K4Cl3Br (space group R-3m), +3% biaxial strain in the (0001) plane
functional: hybrid DFT (HSE06)
theoretical lowest direct bandgap: 5.920 eV

CdHgCs4Te2 (space group R-3m), -1% biaxial strain in the (0001) plane
functional: HSE06@PBE
theoretical lowest direct bandgap: 2.366 eV

Al4P3N (space group P-43m)
functional: DFT (LDA)
theoretical lowest direct bandgap: 0.559 eV

ScAgF4 (space group R-3m)
functional: hybrid DFT (HSE06)
theoretical lowest direct bandgap: 4.569 eV

8H-SiC, -4.5% uniaxial strain along [0001], other dimensions held
functional: DFT (r2SCAN)
theoretical lowest direct bandgap: 3.240 eV
experimental value: unstrained SiC (cubic, F-43m): smallest direct gap 6.0 eV (300 K)

CdGeSe2, sheet
functional: DFT (LDA)
theoretical lowest direct bandgap: 0.303 eV

sinoite (Si2N2O), +2% uniaxial strain along [100]
functional: PBE0@PBE
theoretical lowest direct bandgap: 7.161 eV

CuPt-ordered GaInP2
functional: DFT (PBEsol)
theoretical lowest direct bandgap: 0.458 eV
experimental value: band gap 1.85 eV (CuPt-ordered, 298 K, ordered alloy, smallest gap observed)